Calculated properties

According to r2SCAN, Ti2V2Co (I4/mmm) has an E_form of -0.15 eV per atom.